First-principles data

We ran r²SCAN on an extra Y atom in amorphous W2N (relaxed from the largest voids, mean over sites) (remark: this method missed its lab check; a learned potential made the glass; a lower path may be missing; an estimate, as the glass settled further at some sites; single hops understate the barrier to diffusion) and found that its solution energy at the easiest hop's saddle (against bulk Y) is 1.01 eV. We ran PBEsol on r²SCAN geometries on In_i in amorphous Ru70Ta30 (largest-void insertion with ionic relaxation, mean of the per-site values) (remark: not checked against measurements; a learned potential made the glass; other atoms move most in some hops) and found that its solution energy at the easiest hop's saddle (against bulk In) is 2.39 eV.